Compound	Space group	Case	Method	Remark	Result
ZrSr2BaO5	Immm, no. 71	electrons in the conduction band	r2SCAN + SOC	-	largest ratio of power factor to scattering time at 300 K 6.5 ×10¹⁰ W/(m K² s); largest ratio of power factor to scattering time at 600 K 18 ×10¹⁰ W/(m K² s); largest ratio of power factor to scattering time at 900 K 31 ×10¹⁰ W/(m K² s)
Zn4CdTe5	P3m1, no. 156	mobile holes (h⁺)	r2SCAN + SOC	-	maximum power factor divided by relaxation time at 300 K with a Seebeck coefficient magnitude of at least 100 μV/K 1.3 ×10¹⁰ W/(m K² s); maximum power factor divided by relaxation time at 600 K with a Seebeck coefficient magnitude of at least 100 μV/K 4.4 ×10¹⁰ W/(m K² s); maximum power factor divided by relaxation time at 900 K with a Seebeck coefficient magnitude of at least 100 μV/K 13 ×10¹⁰ W/(m K² s)
Ba2VO4	P21/c	-	HSE06	-	electronic dielectric constant 3.69; refractive index (RI) 1.92; linear birefringence 0.052; optical reflectivity at photon energies below Eg 0.100; clamped-ion polarisability 13.7 Å³ per formula unit
Sc2Ca2Si2O	I4/mmm, no. 139	at 300 K	r²SCAN	metallic, and in good metals electrons carry most of the heat; the lattice part leaves out scattering by electrons, so may be too high	lattice thermal conductivity along the a axis within a single 100 nm grain 6.6 W/m-K; b-axis κph within one 100 nm crystallite 6.6 W/m-K; phonon thermal conductivity in the c direction inside one 100 nm grain 2.3 W/m-K
Pd2La5O12	C2/m, no. 12	-	HSE06	-	electronic dielectric constant 16.9; refractive index (RI) 4.11; linear birefringence 3.034; optical reflectivity at photon energies below Eg 0.371; clamped-ion polarisability 58.5 Å³ per formula unit
FeSr2O3	Immm, no. 71	at 600 K	r2SCAN+U	-	lattice thermal conductivity along the a axis within a single 100 nm grain 2.3 W/m-K; b-axis κph within one 100 nm crystallite 3.1 W/m-K; phonon thermal conductivity in the c direction inside one 100 nm grain 2.6 W/m-K
silicon(IV) oxide (SiO2)	R-3, no. 148	-	r²SCAN	-	mean on-site force constant Φii of Si 801 N/m; mean on-site force constant Φii of O 423 N/m
hexagonal trilithium phosphide	P6_3/mmc, no. 194	-	HSE06 + SOC	-	Seebeck coefficient S (undoped, DOS scattering, 900 K) -706 uV/K
titanium(III) oxide chloride (TiOCl)	Pmmn, no. 59	-	r2SCAN+U+rVV10 and HSE06	-	electronic dielectric constant 3.75; ionic dielectric constant 7.03; refractive index (RI) 1.94; linear birefringence 0.178; optical reflectivity at photon energies below Eg 0.102; clamped-ion polarisability 5.86 Å³ per formula unit
benitoite-type TiBaSi3O9	-	-	r²SCAN	-	maximum phonon wavenumber 1135 1/cm; first moment of the normalized phonon density of states 480 1/cm; Debye characteristic temperature from the first moment of the phonon spectrum 921 K; max. phononic bandgap width 111 1/cm; zero-point energy correction 89.2 meV/atom; gravimetric heat capacity at constant volume (298 K) 0.553 kJ/(kg K)
CoLaC2	Cc, no. 9	-	HSE06 + SOC	-	intrinsic electron or hole concentration at 300 K 2.1e+17 per cm³; intrinsic electron or hole concentration at 600 K 1.1e+19 per cm³; intrinsic electron or hole concentration at 900 K 5.4e+19 per cm³
AlTiNi2	Fm-3m, no. 225	-	r²SCAN	-	highest phonon energy ħω_max 44 meV